DFT results

DFT (r2SCAN) run on Ba₃CuPu₂O₉ [C2/m] finished: formation energy = -2.82 eV/atom
DFT (r2SCAN) run on Li₇Sn₃ [P2₁/m] finished: formation energy = -0.43 eV/atom
DFT (r2SCAN) run on La₃Co₄ [Immm] finished: formation energy = 0.03 eV/atom
DFT (r2SCAN) run on Hf₂NbSn [P4/mmm] finished: formation energy = -0.28 eV/atom
DFT (r2SCAN) run on MgAg₂Ga₂ [I4/mmm] finished: formation energy = 0.00 eV/atom
r²SCAN+rVV10 run on NaGdIn₂Br₆ [C2] finished: formation energy = -1.45 eV/atom
r²SCAN+rVV10 run on C₁₀H₁₈CaO₅ [P-1] finished: formation energy = -0.63 eV/atom
r²SCAN+rVV10 run on K₃TlU₂Se₆ [C2/m] finished: formation energy = -1.44 eV/atom